DFT results

SrMgPt2Al [I-4m2] | r2SCAN+SOC | calculated bandgap energy: 0.00 eV
In4SeS3 [Cm] | r2SCAN50 | calculated bandgap energy: 3.69 eV
Cu2TeI3Br3 [P1] | vdW-DF2 | calculated bandgap energy: 0.79 eV
Li2AgBiBr6 [R3] | PBEsol+D3(BJ) | calculated bandgap energy: 2.39 eV